At the r2SCAN+rVV10 level, m-Hf0.5Zr0.5O2 (P21/c) (in-plane lattice fixed to the polar phase's (111) plane at -1% biaxial strain, most stable orientation of this phase, one Hf16Zr16O64 special quasirandom structure) (remark: the monoclinic phase is strongly distorted) shows an effective coordination number (ECN) of Hf of 6.4, an average length of bonds to Hf of 2.116 angstrom, an effective coordination number (ECN) of Zr of 6.3, an average length of bonds to Zr of 2.126 angstrom, an effective coordination number (ECN) of O of 3.2 and an average length of bonds to O of 2.125 angstrom.

According to r2SCAN+rVV10, tetragonal (P42/nmc) HfO2 (clamped to the polar phase's (001) plane at -2% biaxial strain, in its own lowest orientation) has an effective coordination number (ECN) of Hf of 6.5, an average length of bonds to Hf of 2.131 angstrom, an effective coordination number (ECN) of O of 3.3 and an average length of bonds to O of 2.131 angstrom.